Simulation summary

In₂Ni₆N (P4/mmm, #123) was studied in r²SCAN, where its L* value equals 73, its redness (a*) equals 2, its color parameter b* equals 6 and its C* equals 6.